the dissociation of Si2Cl6* into SiCl2SiCl3* and Cl* on the Si-terminated TiSi(210) surface (lattice parameters b < c < a) was studied in harmonic transition-state theory on optB88-vdW//rev-vdW-DF2 (remark: the same calculation in rev-vdW-DF2 missed its lab check on barriers; DFT didn't follow the whole path; the saddle is mainly another motion than the bond's breaking), where its log10 of the forward rate constant in s⁻¹ (200 °C) equals 11.4, its log10 of the forward rate constant in s⁻¹ (300 °C) equals 11.5, its log10 of the forward rate constant in s⁻¹ (400 °C) equals 11.6, its log10 of the backward rate constant in s⁻¹ (300 °C, per site at unit coverages) equals -4.5 and its log10 of the reaction probability per collision from the gas (300 °C) equals 0.0.
Within harmonic transition-state theory on RPBE//rev-vdW-DF2, the reaction Ti(NH3)Br* → Ti(NH3)* + Br* on N/Ti-terminated TiN(100) is found to have a log10 of the forward rate constant in s⁻¹ (200 °C) of 2.1, a log10 of the forward rate constant in s⁻¹ (300 °C) of 4.2 and a log10 of the forward rate constant in s⁻¹ (400 °C) of 5.7.
Within harmonic transition-state theory on r2SCAN+rVV10//rev-vdW-DF2, the reaction CH2CC* → CHCC* + H* on Si-terminated TaSi2(10-12) (remark: the same calculation in rev-vdW-DF2 missed its lab check on barriers) is found to have a log10 of the forward rate constant in s⁻¹ (200 °C) of 5.8, a log10 of the forward rate constant in s⁻¹ (300 °C) of 7.0 and a log10 of the forward rate constant in s⁻¹ (400 °C) of 8.0.
the reaction Rh(CH2CHCH2)* + O* → Rh(CH2CHCH)* + OH* on Rh(111) was studied in harmonic transition-state theory on optB88-vdW//rev-vdW-DF2 (remark: the same calculation in rev-vdW-DF2 missed its lab check on barriers), where its log10 of the forward rate constant in s⁻¹ (200 °C, per site at unit coverages) equals -0.9, its log10 of the forward rate constant in s⁻¹ (300 °C, per site at unit coverages) equals 1.4, its log10 of the forward rate constant in s⁻¹ (400 °C, per site at unit coverages) equals 3.1 and its log10 of the backward rate constant in s⁻¹ (300 °C, per site at unit coverages) equals 3.1.
Within harmonic transition-state theory on optB88-vdW//rev-vdW-DF2, the reaction Co(acac)3* → Co(acac)2* + acac* on Si-terminated CoSi2(111) (acac: acetylacetonate) (remark: the same calculation in rev-vdW-DF2 missed its lab check on barriers; DFT didn't follow the whole path) is found to have a log10 of the forward rate constant in s⁻¹ (200 °C) of 7.6, a log10 of the forward rate constant in s⁻¹ (300 °C) of 8.8, a log10 of the forward rate constant in s⁻¹ (400 °C) of 9.6, a log10 of the backward rate constant in s⁻¹ (300 °C, per site at unit coverages) of -2.0 and a log10 of the reaction probability per collision from the gas (300 °C) of -3.0.
Within harmonic transition-state theory on r2SCAN+rVV10//rev-vdW-DF2, dissociation of adsorbed SiH3F into SiH3* and F* on Si-terminated t-MoSi2(112) (tetragonal) (remark: the same calculation in rev-vdW-DF2 missed its lab check on barriers) is found to have a log10 of the forward rate constant in s⁻¹ (200 °C) of 4.3, a log10 of the forward rate constant in s⁻¹ (300 °C) of 5.6, a log10 of the forward rate constant in s⁻¹ (400 °C) of 6.5, a log10 of the backward rate constant in s⁻¹ (300 °C, per site at unit coverages) of -5.2 and a log10 of the reaction probability per collision from the gas (300 °C) of -6.9.
Within harmonic transition-state theory on optB88-vdW//rev-vdW-DF2, Si(CH3)3(OC(CF3)(CHC(CF3)(O)))* → Si(CH3)2(OC(CF3)(CHC(CF3)(O)))* + CH3* on the Ir(111) surface (remark: the same calculation in rev-vdW-DF2 missed its lab check on barriers) is found to have a log10 of the forward rate constant in s⁻¹ (200 °C) of 0.3, a log10 of the forward rate constant in s⁻¹ (300 °C) of 2.3, a log10 of the forward rate constant in s⁻¹ (400 °C) of 3.7, a log10 of the backward rate constant in s⁻¹ (300 °C, per site at unit coverages) of -4.7 and a log10 of the reaction probability per collision from the gas (300 °C) of -0.2.
Within harmonic transition-state theory on r2SCAN+rVV10//rev-vdW-DF2, AlCl* → Al* + Cl* on Al-terminated Al3Ti(110) (remark: the same calculation in rev-vdW-DF2 missed its lab check on barriers) is found to have a log10 of the forward rate constant in s⁻¹ (200 °C) of 3.6, a log10 of the forward rate constant in s⁻¹ (300 °C) of 5.2, a log10 of the forward rate constant in s⁻¹ (400 °C) of 6.3, a log10 of the backward rate constant in s⁻¹ (300 °C, per site at unit coverages) of 8.4 and a log10 of the reaction probability per collision from the gas (300 °C) of 0.0.
the surface reaction CH3CH(CH2)CH3* → CH3C(CH2)CH3* + H* on the Al-terminated γ-TiAl(110) surface was studied in harmonic transition-state theory on rev-vdW-DF2 (remark: this method missed its lab check on barriers), where its log10 of the forward rate constant in s⁻¹ (200 °C) equals 4.7, its log10 of the forward rate constant in s⁻¹ (300 °C) equals 6.1, its log10 of the forward rate constant in s⁻¹ (400 °C) equals 7.1 and its log10 of the backward rate constant in s⁻¹ (300 °C, per site at unit coverages) equals 3.1.
Within harmonic transition-state theory on RPBE//rev-vdW-DF2, the dissociation of adsorbed Al(CH3)2F into adsorbed Al(CH3)F and CH3 on the Al-terminated RuAl(100) surface (remark: the saddle has no imaginary mode on a rigid slab) is found to have a log10 of the forward rate constant in s⁻¹ (200 °C) of 5.4, a log10 of the forward rate constant in s⁻¹ (300 °C) of 6.6, a log10 of the forward rate constant in s⁻¹ (400 °C) of 7.5, a log10 of the backward rate constant in s⁻¹ (300 °C, per site at unit coverages) of 7.9 and a log10 of the reaction probability per collision from the gas (300 °C) of -2.9.
MoF6(a) → MoF5(a) + F(a) on the Mo(321) surface with a preadsorbed hydrogen density of 10.8 atoms/nm² (slab area 1.11 × 10⁻¹⁴ cm² per cell) was studied in harmonic transition-state theory on rev-vdW-DF2 (remark: this method missed its lab check on clean surfaces' barriers; an adsorbed state may be short-lived; a ligand has nearly left the adsorbed molecule; may be too fast, as any rise to the separated fragments isn't counted; further bonds break past the saddle), where its log10 of the forward rate constant in s⁻¹ (200 °C) equals 12.4, its log10 of the forward rate constant in s⁻¹ (300 °C) equals 12.4 and its log10 of the forward rate constant in s⁻¹ (400 °C) equals 12.4.
Within harmonic transition-state theory on rev-vdW-DF2, the dissociation of adsorbed SiF3I into adsorbed SiF3 and adsorbed I on the Ru/Si-terminated (110) surface of CsCl-type RuSi (remark: this method missed its lab check on barriers) is found to have a log10 of the forward rate constant in s⁻¹ (200 °C) of 9.7, a log10 of the forward rate constant in s⁻¹ (300 °C) of 10.1, a log10 of the forward rate constant in s⁻¹ (400 °C) of 10.5, a log10 of the backward rate constant in s⁻¹ (300 °C, per site at unit coverages) of -3.0 and a log10 of the reaction probability per collision from the gas (300 °C) of -1.9.
Within harmonic transition-state theory on r2SCAN+rVV10//rev-vdW-DF2, decomposition of adsorbed CH2CN to adsorbed CH2 and adsorbed CN on Al/Co-terminated CoAl(110) (remark: the same calculation in rev-vdW-DF2 missed its lab check on barriers; the energy of spin polarization is rev-vdW-DF2's; the slab's lower magnetic state isn't used) is found to have a log10 of the forward rate constant in s⁻¹ (200 °C) of 2.7, a log10 of the forward rate constant in s⁻¹ (300 °C) of 4.5, a log10 of the forward rate constant in s⁻¹ (400 °C) of 5.8 and a log10 of the backward rate constant in s⁻¹ (300 °C, per site at unit coverages) of 1.0.
Within harmonic transition-state theory on RPBE//rev-vdW-DF2, Sc(C2H5)Br2* → Sc(C2H4)Br2* + H* on Al/Sc-terminated Al3Sc(111) (remark: the barrier may be too low, as DFT didn't follow the whole path) is found to have a log10 of the forward rate constant in s⁻¹ (200 °C) of 5.8, a log10 of the forward rate constant in s⁻¹ (300 °C) of 7.1, a log10 of the forward rate constant in s⁻¹ (400 °C) of 8.0 and a log10 of the backward rate constant in s⁻¹ (300 °C, per site at unit coverages) of 9.2.
the loss of one H atom from adsorbed SiHCH3 to the Ru(0001) surface, leaving SiCH3* and H* was studied in harmonic transition-state theory on rev-vdW-DF2 (remark: this method missed its lab check on barriers; a bond is so stretched that an adsorbate may be little more than its pieces), where its log10 of the forward rate constant in s⁻¹ (200 °C) equals 12.1, its log10 of the forward rate constant in s⁻¹ (300 °C) equals 12.4 and its log10 of the forward rate constant in s⁻¹ (400 °C) equals 12.5.
F atom transfer from adsorbed AlF3 to the Al-terminated Al3Ta(110) surface, leaving AlF2* was studied in harmonic transition-state theory on RPBE//rev-vdW-DF2, where its log10 of the forward rate constant in s⁻¹ (200 °C) equals 5.4, its log10 of the forward rate constant in s⁻¹ (300 °C) equals 6.8, its log10 of the forward rate constant in s⁻¹ (400 °C) equals 7.7, its log10 of the backward rate constant in s⁻¹ (300 °C, per site at unit coverages) equals 12.8 and its log10 of the reaction probability per collision from the gas (300 °C) equals 0.0.
the elementary step CH3NH* → CH2NH* + H* on the Si-terminated (011) surface of PtSi (axes b < a < c) was studied in harmonic transition-state theory on rev-vdW-DF2 (remark: this method missed its lab check on barriers), where its log10 of the forward rate constant in s⁻¹ (200 °C) equals 3.9, its log10 of the forward rate constant in s⁻¹ (300 °C) equals 5.3, its log10 of the forward rate constant in s⁻¹ (400 °C) equals 6.2 and its log10 of the backward rate constant in s⁻¹ (300 °C, per site at unit coverages) equals 6.1.
the dissociation of CH2CHC* into CHCHC* and H* on the Si-terminated HfSi(210) surface (lattice parameters b < c < a) was studied in harmonic transition-state theory on RPBE//rev-vdW-DF2, where its log10 of the forward rate constant in s⁻¹ (200 °C) equals 1.3, its log10 of the forward rate constant in s⁻¹ (300 °C) equals 3.3, its log10 of the forward rate constant in s⁻¹ (400 °C) equals 4.7 and its log10 of the backward rate constant in s⁻¹ (300 °C, per site at unit coverages) equals 6.3.
Within harmonic transition-state theory on RPBE//rev-vdW-DF2, the reaction cyclo[C(CH2CH3)(SiI2)CHCHCHCH]* → cyclo[C(CH2CH3)(SiI)CHCHCHCH]* + I* on Ni/Si-terminated NiSi(111) is found to have a log10 of the forward rate constant in s⁻¹ (200 °C) of 13.0, a log10 of the forward rate constant in s⁻¹ (300 °C) of 13.1, a log10 of the forward rate constant in s⁻¹ (400 °C) of 13.1 and a log10 of the backward rate constant in s⁻¹ (300 °C, per site at unit coverages) of 7.2.
Within harmonic transition-state theory on optB88-vdW//rev-vdW-DF2, Ta(NH2)I* → TaI* + NH2* on the N-terminated ε-TaN(10-11) surface (remark: the same calculation in rev-vdW-DF2 missed its lab check on barriers) is found to have a log10 of the forward rate constant in s⁻¹ (200 °C) of 5.8, a log10 of the forward rate constant in s⁻¹ (300 °C) of 7.1, a log10 of the forward rate constant in s⁻¹ (400 °C) of 7.9 and a log10 of the backward rate constant in s⁻¹ (300 °C, per site at unit coverages) of 6.4.
Within harmonic transition-state theory on rev-vdW-DF2, CH3CH2CHC* → CH3CHCHC* + H* on Al/Ir-terminated IrAl(110) (remark: this method missed its lab check on barriers) is found to have a log10 of the forward rate constant in s⁻¹ (200 °C) of 7.3, a log10 of the forward rate constant in s⁻¹ (300 °C) of 8.2, a log10 of the forward rate constant in s⁻¹ (400 °C) of 8.9 and a log10 of the backward rate constant in s⁻¹ (300 °C, per site at unit coverages) of 8.3.
the surface reaction CHCHCHCHC* + O* ⟶ CHCCHCHC* + OH* on the Ni(111) slab was studied in harmonic transition-state theory on rev-vdW-DF2 (remark: this method missed its lab check on barriers; a much lower path may exist), where its log10 of the forward rate constant in s⁻¹ (200 °C, per site at unit coverages) equals -0.7, its log10 of the forward rate constant in s⁻¹ (300 °C, per site at unit coverages) equals 1.8, its log10 of the forward rate constant in s⁻¹ (400 °C, per site at unit coverages) equals 3.5 and its log10 of the backward rate constant in s⁻¹ (300 °C, per site at unit coverages) equals 0.5.
Within harmonic transition-state theory on rev-vdW-DF2, the NH3 + I → NH2 + HI reaction with all species adsorbed on Al/Ni-terminated NiAl(110) (remark: this method missed its lab check on barriers) is found to have a log10 of the forward rate constant in s⁻¹ (200 °C, per site at unit coverages) of -7.4, a log10 of the forward rate constant in s⁻¹ (300 °C, per site at unit coverages) of -4.1, a log10 of the forward rate constant in s⁻¹ (400 °C, per site at unit coverages) of -1.7 and a log10 of the backward rate constant in s⁻¹ (300 °C, per site at unit coverages) of 8.9.
Within harmonic transition-state theory on r2SCAN+rVV10//rev-vdW-DF2, I atom transfer from adsorbed SiCl2I2 to the Si-terminated Mo3Si(110) surface, leaving SiCl2I* (remark: the same calculation in rev-vdW-DF2 missed its lab check on barriers; the barrier may be too low, as DFT didn't follow the whole path; the saddle is mainly another motion than the bond's breaking) is found to have a log10 of the forward rate constant in s⁻¹ (200 °C) of 10.1, a log10 of the forward rate constant in s⁻¹ (300 °C) of 10.5, a log10 of the forward rate constant in s⁻¹ (400 °C) of 10.9, a log10 of the backward rate constant in s⁻¹ (300 °C, per site at unit coverages) of 6.3 and a log10 of the reaction probability per collision from the gas (300 °C) of 0.0.